Within PBE+D2, a nanosheet of 2H-NbS2 (3L) is found to have a density of states within about 0.2 eV of the Fermi energy of 0.851 states/eV per atom.
Within PBEsol, the (001) face of MnP-type IrSi (thickness t = 12.5 Å) is found to have a density of states within about 0.2 eV of the Fermi energy of 0.472 states/eV per atom.
A (0001) film of Ni (about 8 Å thick, with Pd for the outermost Ni) was studied in r2SCAN, where its density of states within about 0.2 eV of the Fermi energy equals 0.914 states/eV per atom, its spin polarization ratio near the Fermi energy equals -60.63 % and its maximum atom-resolved spin moment equals 0.892 μB.
CoNiGe2 (space group Pmn2_1, orthorhombic) was studied in RPBE, where its density of states within about 0.2 eV of the Fermi energy equals 0.396 states/eV per atom.
Within revPBE, the (001) face of eta-AuSn4 (space group Ccce, orthorhombic) (thickness t = 13.3 Å) is found to have a density of states within about 0.2 eV of the Fermi energy of 0.567 states/eV per atom.
Pt2GeSi (space group Pmn2_1, orthorhombic) was studied in PBEsol+SOC, where its density of states within about 0.2 eV of the Fermi energy equals 0.252 states/eV per atom.
The (110) face of full-Heusler LiPd2Ge (thickness t = 4.2 Å) was studied in PBEsol, where its density of states within about 0.2 eV of the Fermi energy equals 0.418 states/eV per atom.
A (110) slab of InLiO (approximately 9 Å thick, indexed in the ordered unit cell, with Tl on the outermost In sites) was studied in PBEsol, where its density of states within about 0.2 eV of the Fermi energy equals 0.211 states/eV per atom.
Within PBE, the (010) face of W2GeSi3 (space group Amm2, orthorhombic) (thickness t = 4.6 Å) (remark: doubtful) is found to have a density of states within about 0.2 eV of the Fermi energy of 0.786 states/eV per atom.
Within PBEsol, the (10-10) face of Hf2S (space group P6_3/mmc, hexagonal) (thickness t = 11.6 Å) is found to have a density of states within about 0.2 eV of the Fermi energy of 0.717 states/eV per atom.
Within LDA, a nanosheet of 2H-TaS2 (3L) is found to have a density of states within about 0.2 eV of the Fermi energy of 0.751 states/eV per atom.
Within PBE, InBP2 (space group P3m1, trigonal) is found to have a density of states within about 0.2 eV of the Fermi energy of 0.104 states/eV per atom.
Within revPBE, PtInGa (space group F-43m, cubic) is found to have a density of states within about 0.2 eV of the Fermi energy of 0.376 states/eV per atom and an average Fermi velocity of 11.08 10⁵ m/s.
Within PBE, a (0001) film of Ru (about 13 Å thick, with Pd for the outermost Ru) is found to have a density of states within about 0.2 eV of the Fermi energy of 1.034 states/eV per atom.
The (100) face of CoNiSi4 (space group C2/m, monoclinic) (thickness t = 12.4 Å) was studied in LDA, where its density of states within about 0.2 eV of the Fermi energy equals 0.274 states/eV per atom.
Within PBEsol, the (001) face of δ-TiN (thickness t = 14.9 Å) is found to have a density of states within about 0.2 eV of the Fermi energy of 0.469 states/eV per atom.
A (001) slab of SrSi2 (thickness ≈ 8 Å, Ge substituted for the outermost Si) was studied in r²SCAN+D3(BJ), where its density of states within about 0.2 eV of the Fermi energy equals 0.614 states/eV per atom.
A nanosheet of TiMoS4 (space group Pm, monoclinic) (1 ML) was studied in PBE+D3(BJ), where its density of states within about 0.2 eV of the Fermi energy equals 0.545 states/eV per atom.
Within PBE, the (100) surface of Ta2Ga3 (space group P4/m) (22.4 Å film) is found to have a density of states within about 0.2 eV of the Fermi energy of 0.508 states/eV per atom.
Ru2FeSi (space group Fm-3m, cubic) was studied in PBEsol, where its density of states within about 0.2 eV of the Fermi energy equals 0.667 states/eV per atom, its average Fermi velocity equals 3.315 10⁵ m/s, its spin polarization ratio near the Fermi energy equals 50.74 % and its maximum atom-resolved spin moment equals 2.877 μB. When it is measured, the ordered moment is 3.7 μB (Heusler, L21/B2, for Fe, 4.2 K).
Within PBE, the (010) face of Ca2GaSn (space group Amm2, orthorhombic) (thickness t = 9.1 Å) is found to have a density of states within about 0.2 eV of the Fermi energy of 0.456 states/eV per atom.
The (110) face of TiNbSi4 (space group F222, orthorhombic) (thickness t = 8.4 Å) was studied in PBE, where its density of states within about 0.2 eV of the Fermi energy equals 0.472 states/eV per atom.
Within PBEsol, the (010) face of FeB-type YNi (thickness t = 4.1 Å) (remark: doubtful) is found to have a density of states within about 0.2 eV of the Fermi energy of 0.462 states/eV per atom.
The (110) face of FeRu (space group P4/mmm, tetragonal) (thickness t = 5.4 Å) was studied in PBE (remark: doubtful), where its density of states within about 0.2 eV of the Fermi energy equals 2.111 states/eV per atom.
The (110) face of TiVGe2Si2 (space group F222, orthorhombic) (thickness t = 10.3 Å) was studied in LDA, where its density of states within about 0.2 eV of the Fermi energy equals 0.685 states/eV per atom.
The (110) surface of Mo (space group Im-3m) (13.4 Å film) was studied in r²SCAN+rVV10, where its density of states within about 0.2 eV of the Fermi energy equals 0.734 states/eV per atom.
The (11-20) face of ScTe2Sb3Se (space group R3m, rhombohedral) (thickness t = 6.2 Å) was studied in PBE, where its density of states within about 0.2 eV of the Fermi energy equals 0.420 states/eV per atom.
KMnFeAs2 (space group Cmme, orthorhombic) was studied in LDA, where its density of states within about 0.2 eV of the Fermi energy equals 0.703 states/eV per atom, its spin polarization ratio near the Fermi energy equals -49.29 % and its maximum atom-resolved spin moment equals 1.692 μB.
Within revPBE, the (010) face of AuSe (space group C2/m, monoclinic) (thickness t = 7.5 Å) is found to have a density of states within about 0.2 eV of the Fermi energy of 0.293 states/eV per atom.
A (0001) slab of Zr3CN (thickness ≈ 10 Å, B substituted for the outermost C) was studied in PBEsol, where its density of states within about 0.2 eV of the Fermi energy equals 0.752 states/eV per atom.
Within rSCAN, GaAl2 (space group C2/m, monoclinic) is found to have a density of states within about 0.2 eV of the Fermi energy of 0.365 states/eV per atom.
The (10-11) face of α-Sc (thickness t = 5.0 Å) was studied in r2SCAN (remark: doubtful: the average over energy may be far from the value at the Fermi level itself, and can even change the other way), where its density of states within about 0.2 eV of the Fermi energy equals 1.967 states/eV per atom.